{"compound": "H-terminated Si(111) with one H per top-layer Si atom", "system": "etch step (*Si)SiCl3 + HCl(g) → *SiH + SiCl4(g) (HCl breaking the last Si-Si back bond), A = 1.15 nm² per surface cell", "method": "r²SCAN+rVV10", "remark": "not checked against measurements", "pre-reaction adsorption energy, negative for a bound state [eV]": -0.20, "energy of reaction between the separated reactants and the separated products [eV]": -0.52, "reaction energy before product desorption, relative to the separated reactants [eV]": -0.70, "desorption energy of the product molecule [eV]": 0.18}
{"compound": "α-cristobalite SiO2(101) at a single-silanol coverage of 4.9 groups/nm²", "system": "etch step (*O)2SiF2 + HBr(g) → (*O)SiBrF2 + *OH (HBr breaking the Si-O back bond; once the site has reacted with 1 HF), 1.63 nm² slab model", "method": "HSE06-D3(BJ)//r²SCAN+rVV10 with a CCSD(T) cluster correction", "remark": "not checked against measurements", "pre-reaction adsorption energy (negative = favorable) [eV]": -0.43, "ΔE (separated reactants → product) [eV]": 0.37}